Calculated properties

With LDA, we obtain for CuInSiTe4 [I-4, no. 82] a harmonic mean of the directional hole effective masses of 0.200 mₑ.
Calculations on K3Tl2InI6 [Cm] with BEEF-vdW yield a harmonic mean of the directional hole effective masses of 1.593 mₑ and an alloy formation enthalpy from the R3m parent compounds KTlI2 and KInI2 of 0.033 meV/atom.
With HISS, we obtain for ZnCuP2O7 [P1, no. 1] a harmonic mean of the directional hole effective masses of 1.232 mₑ and a largest local spin magnetic moment μ_spin of 0.837 μB.
Calculations on NaCd2GaO4 [I-42m, no. 121] with PBEsol+U yield a harmonic mean of the directional hole effective masses of 0.580 mₑ, a shear modulus (VRH average) of 21.06 GPa, a polycrystalline Young's modulus (Hill) of 58.23 GPa, a C11 of 132.6 GPa, a C12 of 78.59 GPa and a C13 of 83.03 GPa.
Calculations on In4AlP4Sb [R3m] with MGGAC yield a harmonic mean of the directional hole effective masses of 0.317 mₑ.
With r²SCAN+D3(BJ), we obtain for digallium pentatelluride [C2/m, no. 12] a harmonic mean of the directional hole effective masses of 0.295 mₑ.
With r²SCAN+SOC, we obtain for BaSrAsI [R3m, no. 160] a harmonic mean of the directional hole effective masses of 0.808 mₑ.
With LDA, we obtain for TlTaF6 [Fm-3m, no. 225] a harmonic mean of the directional hole effective masses of 0.858 mₑ, a shear modulus (VRH average) of 5.22 GPa, a polycrystalline Young's modulus (Hill) of 14.46 GPa, a C11 of 51.10 GPa and a C12 of 5.70 GPa.
Calculations on HfZrGe2O8 [I-4] with PBEsol (remark: doubtful) yield a harmonic mean of the directional hole effective masses of 1.420 mₑ.
With LMBJ, we obtain for ordered KMg0.5Zn0.5As [P-4m2, no. 115] (remark: doubtful) a harmonic mean of the directional hole effective masses of 0.650 mₑ.
With r2SCAN, we obtain for Ca2MgTe3 [P-3m1, no. 164] a harmonic mean of the directional hole effective masses of 0.377 mₑ.
With r2SCAN, we obtain for AgInSTe [I212121, no. 24] a harmonic mean of the directional hole effective masses of 0.242 mₑ.